DFT results

At the r2SCAN+rVV10//rev-vdW-DF2 level, the reaction Cu(P(CH3)3)(acac)* → Cu(P(CH3)3)* + acac* on Al-terminated θ-CuAl2(001) precovered with 16.4 H per nm² (1.83 nm² cell, acac: acetylacetonate) (remark: the same calculation in rev-vdW-DF2 missed its lab check on clean surfaces' barriers; the surface itself rearranges; the layer rearranges into a higher form than its reference, and a lower one may exist; may include a further rebuilding of the surface; the clean surface's value is doubtful; further bonds break past the saddle) shows an energy of the transition state less that on the clean surface, both relative to the gas of 1.13 eV.
At the RPBE//rev-vdW-DF2 level, the reaction Rh(EtCp)(cod)* → Rh(cyclo[CH2CH2CHCHCH2CHCHCH])(EtCp)* + H* on Rh(111) precovered with 7.6 O per nm² (1.57 nm² cell, cod: 1,5-cyclooctadiene) (remark: the layer has a lower arrangement that the search missed; the layer rearranges into a higher form than its reference, and a lower one may exist; the search may have missed a lower arrangement of the layer; it binds differently on the clean surface) shows an energy of the transition state less that on the clean surface, both relative to the gas of 0.57 eV.
At the r2SCAN+rVV10//rev-vdW-DF2 level, the reaction Mo((CH3)3CN)2(N(CH3)2)2* → Mo((CH3)3CN)2(N(CH3)2)* + N(CH3)2* on Mo(110) precovered with 9.1 CO per nm² (1.75 nm² cell) (remark: the same calculation in rev-vdW-DF2 missed its lab check on clean surfaces' barriers; it binds differently on the clean surface) shows an energy of the transition state less that on the clean surface, both relative to the gas of 3.12 eV.
At the optB88-vdW//rev-vdW-DF2 level, the reaction Ru(dmbd)(CO)3* → Ru(CH3C(CH2)C(CH2)CH2)(CO)3* + H* on Ru(10-15) precovered with 1.2 dmbd per nm² (1.69 nm² cell, dmbd: 2,3-dimethylbutadiene) (remark: the same calculation in rev-vdW-DF2 missed its lab check on clean surfaces' barriers; the clean surface was searched harder than the layer; it binds differently on the clean surface) shows an energy of the transition state less that on the clean surface, both relative to the gas of 1.00 eV.
According to RPBE//rev-vdW-DF2, Si₂H₆* → SiH₃SiH₂* + H* on Si-terminated NiSi₂(111) with 15.6 Si/nm² preadsorbed (periodic surface cell of 1.15 square nanometres) (remark: it binds differently on the clean surface) has an energy of the transition state less that on the clean surface, both relative to the gas of 0.23 eV.
At the r2SCAN+rVV10//rev-vdW-DF2 level, Ir(CH₂CHCH₂)(CO)₃* dissociation to Ir(CH₂CHCH)(CO)₃* + H* on NH/Ir(111) with 5.6 NH species/nm² (periodic surface cell of 1.61 square nanometres) (remark: the same calculation in rev-vdW-DF2 missed its lab check on clean surfaces' barriers; the layer has a lower arrangement that the search missed; the barrier may be far too high, as the path may not begin at the reactant's lowest pose; the layer rearranges into a higher form than its reference, and a lower one may exist; the search may have missed a lower arrangement of the layer; the clean surface was searched harder than the layer) shows an energy of the transition state less that on the clean surface, both relative to the gas of 1.22 eV.
At the optB88-vdW//rev-vdW-DF2 level, Si₂H₆* → SiH₃SiH₂* + H* on Br-precovered, Si-terminated TaSi₂(101̄2) (7.9 Br/nm²) (periodic surface cell of 1.53 square nanometres) (remark: the same calculation in rev-vdW-DF2 missed its lab check on clean surfaces' barriers; the layer has a lower arrangement that the search missed; the saddle has no imaginary mode on a rigid slab; the surface itself rearranges; the layer rearranges into a higher form than its reference, and a lower one may exist; may include a further rebuilding of the surface; DFT didn't follow the whole path; it binds differently on the clean surface; the clean surface's value is doubtful) shows an energy of the transition state less that on the clean surface, both relative to the gas of 1.74 eV.
According to RPBE//rev-vdW-DF2, the reaction SiH3CH3* → SiH2CH3* + H* on Si-terminated MnP-type RhSi(011) (axes b < a < c) precovered with 20.2 Rh per nm² (1.58 nm² cell) (remark: the saddle has no imaginary mode on a rigid slab; the saddle is mainly another motion than the bond's breaking; further bonds break past the saddle; it binds differently on the clean surface) has an energy of the transition state less that on the clean surface, both relative to the gas of -0.63 eV.
At the rev-vdW-DF2 level, Al(CH₃)₂Cl* → Al(CH₃)₂* + Cl* on F-precovered, Al-terminated Al₃Ti(110) (15.0 F/nm²) (periodic surface cell of 1.4 square nanometres) (remark: this method missed its lab check on clean surfaces' barriers; the layer has a lower arrangement that the search missed; the surface itself rearranges; the layer rearranges into a higher form than its reference, and a lower one may exist; may include a further rebuilding of the surface; only an estimate, as no saddle converged; it binds differently on the clean surface; the clean surface's value is doubtful) shows an energy of the transition state less that on the clean surface, both relative to the gas of 0.06 eV.
According to RPBE//rev-vdW-DF2, Al(CH₃)₂Cl* → Al(CH₃)₂* + Cl* on Al/Ni-terminated NiAl(110) with 2.4 acac per nm² (1.64 nm² cell, acac: acetylacetonate) (remark: the saddle has no imaginary mode on a rigid slab; the clean surface's cell may differ in width) has an energy of the transition state less that on the clean surface, both relative to the gas of 0.56 eV.
At the RPBE//rev-vdW-DF2 level, the decomposition of surface-bound IrF₆ to surface-bound IrF₅ and F on Si-terminated IrSi(011) (b < a < c) bearing an Cl precoverage of 7.6 per nm² (periodic surface cell of 1.57 square nanometres) (remark: the barrier may be too high, as the path starts above the reactants' lowest state; the layer rearranges into a higher form than its reference, and a lower one may exist; the saddle is mainly another motion than the bond's breaking; the clean surface's value is doubtful) shows an energy of the transition state less that on the clean surface, both relative to the gas of 3.11 eV.
At the RPBE//rev-vdW-DF2 level, the reaction Co(iPr-dad)2* → Co(CH3CH(CH3)NCHCNCH(CH3)CH3)(iPr-dad)* + H* on Co/Si-terminated CoSi(100) precovered with 10.2 H per nm² (1.56 nm² cell, iPr-dad: 1,4-diisopropyl-1,4-diazabutadiene) (remark: it binds differently on the clean surface) shows an energy of the transition state less that on the clean surface, both relative to the gas of 1.58 eV.